Simulation summary

PET-OMat-S (machine-learned potential) gives intermetallic HfTiCu [I4mm] (+1.5% uniaxial strain along [100]) an E$_{strain}$ of 1.398 meV atom⁻¹ and a uniaxial normal stress (compression negative) of 1.760 GPa. PET-MAD-S 1.6+D3(BJ) (machine-learned potential) gives Mg$_3$N$_2$ (magnesium nitride) [R$\bar{3}$c] (+0.5% uniaxial strain along [0001]) an E$_{strain}$ of 0.164 meV atom⁻¹ and a uniaxial normal stress (compression negative) of 0.910 GPa.